We ran GFN1-xTB (tight binding) on GeSi$_{3}$ (Imm2, no. 44) and found that its cell volume per atom is 23 Å³ per atom.
We ran DFT-PBE on Cs$_{2}$LiFeF$_{6}$ (P$\bar{3}$m1, no. 164) and found that its density is 4.018 g/cm3, its mean distance to the closest neighbouring atom is 2.224 Å, its a-axis lattice constant is 6.376 Å, its cell parameter along the c axis is 5.196 Å and its ⟨d$_{NN}$⟩ (Cs site, 12-fold coordination) is 3.286 Å.
We ran DFT-PBEsol on wolframite-type scandium niobate (P2/c, no. 13) and found that its elastic-constant Debye temperature T$_{D}$ is 542.6 K.
When Cu$_{2}$CdSiTe$_{4}$ (I$\bar{4}$2m, no. 121) (P = 4 GPa) is calculated with DFT-PBEsol, the directionally averaged hole effective mass (harmonic mean) is 0.141 mₑ.
We ran EAM (force field) on AlCu (P-6m2) (+0.8% biaxial strain in the (0001) plane) (remark: doubtful: it relaxed to a cell whose proportions differ from the given one's by over 8%) and found that its lowest zone-center optical phonon frequency (negative if imaginary) is 121.1 1/cm.
We ran HSE06@PBE on SnGeSi$_{2}$O$_{8}$ (P1, no. 1) and found that its calculated E$_{g}$ (direct) is 5.036 eV.
When simple cubic bismuth is calculated with PW91 (remark: doubtful), the density of states within about 0.4 eV of the Fermi energy is 0.638 states/eV per atom.
When MnCoS2 (R-3m) (-2% uniaxial strain along [0001]) is calculated with DFT (LDA), the magnetization M is 1.1 μ_B/atom.
We ran PET-MAD-S 1.6 (machine-learned potential) on K$_{2}$Sb$_{2}$Al$_{2}$O$_{7}$ (P$\bar{3}$m1, no. 164) (shear strain of +2.4% between the [1$\bar{1}$00] and [0001] directions) and found that its strain energy E$_{s}$ is 0.291 meV/atom and its shear component of the stress tensor is 0.239 GPa.
When Sn$_{2}$SiGe$_{3}$ (P3m1, no. 156) (-0.75% (0001) biaxial strain) is calculated with DFT-r2SCAN, the lattice strain Δd/d$_{0}$ of the (0001) planes is 0.239 %.
When Mg$_{2}$Co$_{3}$Cu$_{3}$C$_{2}$ (P$\bar{4}$m2, no. 115) (P = 7.5 GPa) is calculated with DFT (LDA), the density of states within about 0.2 eV of the Fermi energy is 0.571 states/eV per atom.
We ran DFT-PBE on HfTiB$_{2}$ (P2$_{1}$/m, no. 11) and found that its minimum distance from B to its nearest neighbors is 1.852 Å and its distance from B to its farthest first-shell neighbor is 1.856 Å.
When MnNiP2S6 (C2) (-1.2% biaxial strain in the (001) plane) is calculated with vdW-DF-C09, the magnetization M is 0.3 μ_B/atom.
When SeMoO$_{6}$ (P4/mmm, no. 123) (at the lattice parameters of WMoO$_{6}$) is calculated with PBEsol+U, the calculated E$_{gap}$ is 0.0 eV.
We ran DFT-r2SCAN on Ga$_{3}$PSb$_{2}$ (Imm2, no. 44) and found that its lowest zone-center optical phonon frequency (negative if imaginary) is 59.84 1/cm.
We ran DFT (LDA) on AlInO$_{3}$ (R3c, no. 161) and found that its average electron effective mass is 0.29 mₑ.